Crystal  Space group  Functional  Result
monoclinic Pt(NO₃)₂  #14  r²SCAN+rVV10  elastic shear modulus 15.6 GPa; elastic modulus (E) 40.7 GPa; Poisson's ratio ν 0.31; ρ 4.95 g/cm³; bulk modulus −V(∂P/∂V) 27.2 GPa; universal elastic anisotropy index 3.5
orthorhombic MgInTiS₄  #74  r2SCAN  elastic modulus c11 119 GPa; elastic modulus c12 41.3 GPa; elastic modulus c13 58.1 GPa; elastic modulus c22 126 GPa; elastic modulus c23 69.9 GPa; elastic modulus c33 105 GPa
cubic Fr₂KBiF₆  #225  r2SCAN  B/G 2.09; speed of longitudinal sound waves 2.98 km/s; transverse acoustic velocity 1.61 km/s; average sound velocity 1.80 km/s; characteristic Debye temperature Θ 190 K; glass limit of κ_lat 0.43 W/(m·K)
rhombohedral RbNaSc₂Cl₈  #148  r²SCAN+rVV10  in-plane (ab) electron effective mass 17 mₑ; effective mass of electrons along the crystallographic c axis 30 mₑ
Sc4GeC2  Cmcm  r2SCAN  average QTAIM atomic volume of Sc 11.3 Å³; average QTAIM atomic volume of Ge 31.1 Å³; average QTAIM atomic volume of C 18.7 Å³
C6H7IN2S  P-1  r²SCAN+rVV10  E_form -0.08 eV atom⁻¹
orthorhombic TbFeO₃  #62  r²SCAN+U  spacing between the uppermost valence band and the next one of like spin 0.00 eV
La2YAg  I4/mmm  r2SCAN  incompressibility 37 GPa
monoclinic Cu₃Au₄  #12  r2SCAN  g(EF) 0.28 per eV per atom
monoclinic Cu₅Au  #8  r2SCAN  elastic modulus c11 219 GPa; elastic modulus c12 127 GPa; elastic modulus c13 124 GPa; elastic modulus c22 221 GPa; elastic modulus c23 145 GPa; elastic modulus c33 193 GPa
triclinic BiNiNbO₅  #2  HSE06  calculated smallest direct gap 4.46 eV; calculated electronic band gap Eg with SOC included 4.13 eV
triclinic C₂H₁₂FeN₁₀O₆  #2  r²SCAN+rVV10  elastic modulus c44 10.4 GPa; elastic modulus c55 22.7 GPa; elastic modulus c66 15.4 GPa; elastic modulus c14 1.4 GPa; elastic modulus c15 -9.6 GPa; elastic modulus c16 -23.4 GPa
hexagonal Hf₆RhIn₂  #189  r2SCAN  mean Bader charge on hafnium atoms 0.92 e; mean Bader charge on rhodium atoms -2.51 e; mean Bader charge on indium atoms -1.51 e
C10H6O4  Fdd2  r²SCAN+rVV10  hole effective mass along [001] 4.0 mₑ; mh* (∥ b) 7.7 mₑ; a-axis hole effective mass 37 mₑ
tetragonal Mn₃NiPt₄  #139  r2SCAN  magnitude of the spin contribution to the manganese magnetic moment in the presence of SOC 3.97 μ_B; magnitude of the spin contribution to the nickel magnetic moment in the presence of SOC 1.06 μ_B; magnitude of the spin contribution to the platinum magnetic moment in the presence of SOC 0.16 μ_B
orthorhombic TlSrCrF₆  #74  r²SCAN+U  E_form -3.20 eV atom⁻¹
orthorhombic Li₃Ni₂F₇  #36  r²SCAN+U  largest sphere-integrated spin magnetic moment 1.74 μ_B; mean spin-splitting energy over the uppermost 1 eV of the occupied bands 0.011 eV; avg. spin splitting (CBM to CBM + 1 eV) 0.009 eV; energy of the lowest competing magnetic order relative to the lowest altermagnetic order 0.0 meV per magnetic atom
tetragonal Nb₂Rh₃In  #123  r2SCAN  average QTAIM atomic volume of Nb 13.5 Å³; average QTAIM atomic volume of Rh 17.8 Å³; average QTAIM atomic volume of In 15.1 Å³
Ba5Ge2N6  C2/c  r2SCAN  electron effective mass m* 0.41 mₑ
triclinic C₁₆H₂₂O₂  #2  r²SCAN+rVV10 shifted to the HSE06 gap  direct absorption edge (α = 1 μm⁻¹) 5.16 eV; calculated absorption onset relative to the band gap 0.00 eV; direct absorption edge (α = 10 μm⁻¹) 5.30 eV; direct absorption coefficient at 589 nm 0.00 per μm; ideal PCE at 0.5 μm absorber thickness (direct transitions only) 0.0 %
monoclinic Tl₂PuI₄Br₂  #12  r²SCAN+rVV10  electron effective mass m* 7.50 mₑ
orthorhombic RbBa₂RuO₅  #71  r2SCAN  energy above the hull (EAH) 14 meV/atom; atomization energy per atom 4.92 eV atom⁻¹; ρ 5.85 g/cm³
triclinic C₂H₆MnO₆P₂  #2  r²SCAN+rVV10  effective density of states for holes at T = 300 K 2.4e+20 per cm³; spacing between the uppermost valence band and the next one of like spin 0.27 eV; energy offset to the valence-band maximum of the other spin channel 2.42 eV
tetragonal NiAu₈  #139  r2SCAN  net spin moment 0.00 Bohr magnetons per atom